Computed values

crystal, space group, case, measured, functional, result
ordered TaMo0.5W0.5S1.5Se2.5, "Cm, #8", -, -, r2SCAN+D3(BJ), mass density 7.689 g/cm^3; mean nearest-neighbour distance 2.480 Å; a-axis lattice constant 26.04 Å; b-axis lattice constant 3.329 Å; cell parameter along the c axis 5.778 Å; conventional unit cell angle β 102.4 degrees
TaSi2, "P3212, #153", "Au at the Si position (Au_{Si}), 1 in 18", -, hybrid DFT (HSE06), substitution energy 1.65 eV
InPd6Cr, "P4/mmm, #123", "neutral Pd-on-In antisite (Pd_{In}), 32-atom cell, from the pure elements", -, PET-OMat-S (machine-learned potential), formation enthalpy 1.66 eV
InCuNiHf, "F-43m, #216", -, -, OFR2, N(E) within ~0.4 eV of EF 0.435 states/eV per atom
GeO2, "C2/m, #12", -, GeO2 (phase not stated): formation enthalpy = -128.6 kcal/mol (298 K), hybrid DFT (HSE06), E_form -1.65 eV atom⁻¹
AuZr2Ge2 (100), "P4/mbm, #127", 10.2 Å film, -, hybrid DFT (HSE06), work function φ 3.61 eV
Ag2Au7, "P-31m, #162", "neutral missing Au atom (v_{Au}) (next to 2 Ag and 10 Au), 27-atom cell, Au-rich", -, PET-OMAD-S (machine-learned potential), formation enthalpy 0.67 eV
Au3Cu2, C2/m, "(001) surface, 4.5 Å film", -, HSE03+SOC, calculated Eg 0.00 eV
Sn5Co2Lu3La, "Cm, #8", -, -, DFT (r2SCAN), mean atomic volume 23.0 Å³ per atom
TaNb2Si2, P4/mbm, -, -, TM, N(E) within ~0.4 eV of EF 0.551 states/eV per atom
Zn4Ni2Y, "I4/mmm, #139", -, -, DFT (r2SCAN), E_form -0.29 eV atom⁻¹
Co2WSi3, P-4m2, "neutral Co-on-Si antisite (site 2 of 3), 24-atom cell", -, DFT (r2SCAN), average outward breathing displacement of the defect's nearest neighbours 0.061 Å; maximum change in position of a host atom 0.068 Å